Simulation summary

amorphous-phase InGaZnO4, O atom (bonded to 1 In, 1 Ga and 2 Zn; 2.43 Å from the defect) at interstitial H (charge -1; as H on metal; nearest metals Zn at 1.7 Å, In at 1.9 Å, Zn at 2.6 Å, Zn at 3.4 Å and Ga at 3.4 Å)
functional: HSE06 on r2SCAN geometries
remark: such values missed their lab check; a learned potential made the glass; usually not the lowest form at this charge
quadrupole coupling C_Q of ¹⁷O: -2.07 MHz

amorphous In-Ga-Zn oxide (In:Ga:Zn = 2:2:1), O atom (bonded to 2 In, 1 Ga and 1 Zn; 2.98 Å from the defect) at interstitial H (charge -1; as a hydroxyl; nearest metals Ga at 2.3 Å, In at 2.6 Å, In at 2.7 Å, Ga at 2.7 Å and In at 2.9 Å)
functional: LAK on r2SCAN geometries
remark: such values missed their lab check; a learned potential made the glass; the structure isn't a minimum in HSE06; metals trap two of the electrons, and in HSE06 such forms are almost never as stable as charge +1
quadrupole coupling C_Q of ¹⁷O: -1.87 MHz

amorphous In-Ga-Zn-O (In:Ga:Zn = 1:2:1), O atom (bonded to 2 Ga and 1 Zn; 3.35 Å from the defect) at interstitial H (charge -1; as a hydroxyl; nearest metals Ga at 2.5 Å, Ga at 2.6 Å, Ga at 2.6 Å, In at 2.7 Å and Ga at 3.4 Å)
functional: HSE06 on r2SCAN geometries
remark: such values missed their lab check; a learned potential made the glass; metals trap two of the electrons, and in HSE06 such forms are almost never as stable as charge +1; includes a lasting rearrangement of the glass
quadrupole coupling C_Q of ¹⁷O: -3.78 MHz

amorphous In-Ga-Zn-O (In:Ga:Zn = 1:1:4), O atom (bonded to 1 Ga and 3 Zn; 3.68 Å from the defect) at an O vacancy holding two H (charge +2; as one H on metal and a hydroxyl; the missing O was bonded to 1 Ga and 2 Zn; nearest metals Ga at 1.8 Å, Zn at 1.9 Å, Zn at 2.9 Å, Ga at 3.3 Å and Zn at 3.4 Å)
functional: LAK on r2SCAN geometries
remark: such values missed their lab check; a learned potential made the glass
quadrupole coupling C_Q of ¹⁷O: 1.93 MHz